{"compound": "CSe2", "space_group": "No. 164", "method": "rVV10", "mean density of states in a window of roughly ±0.2 eV centred on EF [states/eV per atom]": 0.686, "mean Fermi speed [10⁵ m/s]": 5.271, "relative total energy (Pbcn phase taken as zero) [meV/atom]": 724.1}